Computed values

1. perovskite NaWO3: DFT (PBEsol) G-modulus 109 GPa, Young's modulus E 282 GPa
2. Ti3C2N (P-3m1): DFT (r2SCAN) G-modulus 212 GPa, Young's modulus E 507 GPa
3. Pd2PtBi2Sb (P63/mmc): r²SCAN+rVV10 G-modulus 28 GPa, Young's modulus E 79 GPa
4. AgAu2NbTe4 (P-42m): r²SCAN+rVV10 G-modulus 16 GPa, Young's modulus E 40 GPa
5. layered LiTiO2 (R-3m): DFT (r2SCAN) G-modulus 80 GPa, Young's modulus E 200 GPa
6. Zr3Se2 (I4/mmm): r²SCAN+rVV10 G-modulus 52 GPa, Young's modulus E 125 GPa
7. PbMn4O9 (C2/m): r²SCAN+U+rVV10 G-modulus 34 GPa, Young's modulus E 86 GPa
8. Mg5Sn3Si2P10 (I-4): r²SCAN+rVV10 G-modulus 32 GPa, Young's modulus E 83 GPa
9. Ba2CaZrH2O4 (P4/mmm): DFT (r2SCAN) G-modulus 61 GPa, Young's modulus E 151 GPa
10. LiRhTe2 (R-3m): DFT (r2SCAN) G-modulus 22 GPa, Young's modulus E 56 GPa
11. NaSr2Nb4Zn12 (R3m): r²SCAN+rVV10 G-modulus 30 GPa, Young's modulus E 76 GPa
12. NiZrTe2 (P-3m1): DFT (r2SCAN) G-modulus 47 GPa, Young's modulus E 119 GPa
13. Rb2CuZn2Ga2AlS8 (Cc): DFT (r2SCAN) G-modulus 23 GPa, Young's modulus E 59 GPa
14. BaSrTi2O6 (Fm-3m): DFT (r2SCAN) G-modulus 121 GPa, Young's modulus E 297 GPa
15. Lu3TiO6 (Ia-3): r²SCAN+U G-modulus 67 GPa, Young's modulus E 177 GPa
16. Mg3ZnIn8S16 (P2/m): r²SCAN+rVV10 G-modulus 28 GPa, Young's modulus E 76 GPa
17. GaAsO4 (P21/c): r²SCAN+rVV10 G-modulus 51 GPa, Young's modulus E 132 GPa
18. HgVO3 (P-1): r²SCAN+rVV10 G-modulus 22 GPa, Young's modulus E 59 GPa
19. SrHf7O15 (P-1): DFT (r2SCAN) G-modulus 78 GPa, Young's modulus E 202 GPa
20. AuP5O13 (P21): r²SCAN+rVV10 G-modulus 25 GPa, Young's modulus E 64 GPa
21. Ru8Al4Ge3Si3 (P4mm): DFT (r2SCAN) G-modulus 114 GPa, Young's modulus E 289 GPa
22. ZrS2 (Fd-3m): r²SCAN+rVV10 G-modulus 31 GPa, Young's modulus E 76 GPa
23. Ag3F (P63/mcm): r²SCAN+D3 G-modulus 30 GPa, Young's modulus E 82 GPa
24. LaYV2O6 (P21/m): DFT (r2SCAN) G-modulus 83 GPa, Young's modulus E 216 GPa